Calculated properties

| Crystal | Space group | lab value | Functional | Remark | ΔH_f [eV/atom] |
|---|---|---|---|---|---|
| HfSi2C2Sn | Imm2 | - | r2SCAN | - | 0.0 |
| WNbCN | Pmm2 | - | PET-MAD-S 1.6 (machine-learned potential) | - | -0.6 |
| BaPb2Ti3O9 | Cmmm | - | PBEsol | doubtful: it includes the strain energy of another functional's geometry | -2.7 |
| In3Ga2AlP6 | C222 | - | PET-OMAD-S (machine-learned potential) | - | -0.3 |
| InAlNSb | R3m | - | SCAN | - | -0.1 |
| GaN (gallium nitride) | P-6m2 | GaN (P63mc): formation enthalpy = -37.7 kcal/mol, or -0.817 eV/atom (N2 equilibrium pressure) | PBE+D3 | - | 0.4 |
| PbSi2Ge3 | C222 | - | PW91 | doubtful: it includes the strain energy of another functional's geometry | 0.2 |
| EuAg4C4 | P4_2/n | - | PBE+U | - | 0.6 |
| Be6Ni7Ge2 | Fd-3m | - | PBE | - | -0.4 |
| NbReB | Fmmm | - | PBE | - | -0.4 |
| Zn2PCl | P-4m2 | - | LDA | - | -0.1 |
| GeBi2Te4 | I-4m2 | GeBi2Te4 (R-3m): formation enthalpy = -114 kJ/mol | rSCAN | doubtful: it includes the strain energy of another functional's geometry | -0.1 |
| ordered Cd0.5Zn0.5S0.75Se0.25 | P3m1 | - | PBE+D3(BJ) | doubtful: it includes the strain energy of another functional's geometry | -0.7 |
| LiAg2Ge | Fm-3m | - | PBEsol | - | -0.2 |
| CuGaSeTe | I212121 | - | r2SCAN | - | -0.4 |
| ordered GaSe0.625S0.375 | P3m1 | - | MACE-MPA-0+D3(BJ) (machine-learned potential) | - | -0.6 |